Task: estimate the DFT-HSE06 result for a Cr_{i} center in diamond cubic Si [Fd-3m, no. 227] (charge +1, spin 5/2, about Td symmetry, nucleus: Si with 4 Si at 2.35 to 2.36 Å, 4.53 Å from the atom with the most spin, mean of 12 alike).
Answer: net spin within the atom's Voronoi cell 0.007 electrons, PAW-sphere s spin population of the atom 0.001 electrons and atomic d spin population ρd (PAW sphere) 0.001 electrons

Task: estimate the PBEsol on HSE06 geometries result for the (Ti_{Si} + V_{N}) complex in β-Si3N4 (charge -3, spin 1, on the N site with 3 Si at a mean 1.74 Å, about Cs symmetry, nucleus: Si with 4 N at 1.71 to 1.75 Å, 5.14 Å from the atom with the most spin, mean of 2 alike) (remark: the ground state is unsure).
Answer: net spin within the atom's Voronoi cell 0.005 electrons